When the (110) face of TaCoCuAl (F-43m, no. 216) (8.4 Å thick film) is calculated with r2SCAN+rVV10, the surface energy γ is 2.57 J/m2.